Computed values

DFT-r2SCAN gives Sn₄Ni₄Y₃ (Immm) a states at Fermi level with spin-orbit coupling of 0.66 per eV per atom.

DFT-r2SCAN gives Li2Sn (Cmcm) a states at Fermi level with spin-orbit coupling of 0.16 per eV per atom.

DFT-r2SCAN predicts that Sn₂NbSc₃C₂ (P3m1) has a states at Fermi level with spin-orbit coupling of 0.58 per eV per atom.

DFT-r2SCAN predicts that In₄AuIr (P4/mmm) has a states at Fermi level with spin-orbit coupling of 0.47 per eV per atom.

DFT-r2SCAN predicts that Al₃Au₂IrHf₃ (P6̄2m) has a states at Fermi level with spin-orbit coupling of 0.44 per eV per atom.

DFT-r2SCAN predicts that ZrNpU₂N₄ (P2/m) has a states at Fermi level with spin-orbit coupling of 0.69 per eV per atom.

DFT-r2SCAN predicts that PtZr₃ (Pm3̄n) has a states at Fermi level with spin-orbit coupling of 1.18 per eV per atom and a cohesive energy with spin-orbit coupling of 6.08 eV/atom.

DFT-r2SCAN predicts that Ag₃Pt₂ (Pm) has a states at Fermi level with spin-orbit coupling of 0.46 per eV per atom.

DFT-r2SCAN predicts that Co5Ir4 (I4/mmm) has a states at Fermi level with spin-orbit coupling of 1.12 per eV per atom and a cohesive energy with spin-orbit coupling of 5.35 eV/atom.

r2SCAN+rVV10 predicts that Cu₂BiSe₃ (Cc) has a states at Fermi level with spin-orbit coupling of 0.61 per eV per atom.

DFT-r2SCAN gives Pt₂Rh₃Fe₄ (C2/m) a states at Fermi level with spin-orbit coupling of 0.59 per eV per atom and a cohesive energy with spin-orbit coupling of 5.14 eV/atom.

DFT-r2SCAN predicts that In₃PtPd₂Y₃ (P6̄2m) has a states at Fermi level with spin-orbit coupling of 0.86 per eV per atom.

r2SCAN+U gives purple bronze Mo₆TlO₁₇ a states at Fermi level with spin-orbit coupling of 0.04 per eV per atom.

DFT-r2SCAN gives IrMo₃Nb₄ (Pmmm) a states at Fermi level with spin-orbit coupling of 0.64 per eV per atom.

DFT-r2SCAN gives Sr2MgAu (Amm2) a states at Fermi level with spin-orbit coupling of 0.65 per eV per atom.

DFT-r2SCAN gives Hf₂PSe (R3m) a states at Fermi level with spin-orbit coupling of 0.57 per eV per atom.